At the r²SCAN level, an O atom (neighbours Ga at 1.87 Å (which has 3 O), Zn at 2.14 Å (5 O), In at 2.21 Å (5 O), In at 2.32 Å (5 O); 2.86 Å from the defect) at an O vacancy (charge +1; the missing O was bonded to 2 Ga and 1 Zn; nearest metals Ga at 1.8 Å, Ga at 1.9 Å, Zn at 2.2 Å, Zn at 3.6 Å and Zn at 3.7 Å) in amorphous In-Ga-Zn oxide (In:Ga:Zn = 1:4:1) (remark: a learned potential made the glass; this form is never the stable one in HSE06) shows a N_s↑ − N_s↓ in the atom's PAW sphere of 0.004 electrons and a p-orbital spin population in the atom's PAW sphere of 0.053 electrons.
According to r²SCAN, an O atom (neighbours In at 2.15 Å (which has 4 O), In at 2.17 Å (6 O), In at 2.17 Å (5 O), In at 2.22 Å (5 O); 3.5 Å from the defect) at an O vacancy (charge +1; the missing O was bonded to 2 In and 1 Zn; nearest metals Zn at 2.0 Å, In at 2.0 Å, In at 2.0 Å, In at 3.6 Å and Zn at 3.6 Å) in indium zinc oxide (amorphous, 2 In per 1 Zn) (remark: a learned potential made the glass; the structure isn't a minimum in HSE06; it may ionize in a larger cell; this form is never the stable one in HSE06) has a N_s↑ − N_s↓ in the atom's PAW sphere of 0.004 electrons and a p-orbital spin population in the atom's PAW sphere of 0.043 electrons.
At the LAK on r2SCAN geometries level, an In atom (neighbours O at 2.07, 2.07, 2.11, 2.22 and 2.27 Å; nearest metal Zn at 3.18 Å; 3.2 Å from the defect) at interstitial H (charge 0; as H on metal; nearest metals Zn at 1.7 Å, Zn at 1.7 Å, Ga at 2.8 Å, In at 3.1 Å and In at 3.2 Å) in amorphous phase of InGaZnO4 (3 K/ps quench) (remark: a learned potential made the glass; the structure isn't a minimum in HSE06; this form is never the stable one in HSE06) shows a N_s↑ − N_s↓ in the atom's PAW sphere of -0.003 electrons, a p-orbital spin population in the atom's PAW sphere of -0.002 electrons and a local d spin magnetization in the PAW sphere of 0.001 electrons.
At the LAK on r2SCAN geometries level, an In atom (neighbours O at 2.11, 2.16, 2.19, 2.20, 2.26 and 2.37 Å; nearest metal Zn at 2.92 Å; 5.16 Å from the defect) at an O vacancy (charge +1; the missing O was bonded to 2 In and 2 Zn; nearest metals Zn at 1.9 Å, In at 2.0 Å, In at 2.1 Å, Zn at 2.3 Å and Zn at 3.1 Å) in indium zinc oxide (amorphous, 1 In per 1 Zn) (remark: a learned potential made the glass; it may ionize in a larger cell; this form is never the stable one in HSE06) shows a N_s↑ − N_s↓ in the atom's PAW sphere of 0.003 electrons, a p-orbital spin population in the atom's PAW sphere of 0.001 electrons and a local d spin magnetization in the PAW sphere of 0.000 electrons.